Computed values

Calculations on Bi(Sb) in pyrite-type gold diantimonide (1 in 16) with PBEsol yield an electronic density of states near the Fermi level (within about 0.4 eV) of 0.408 states/eV per atom.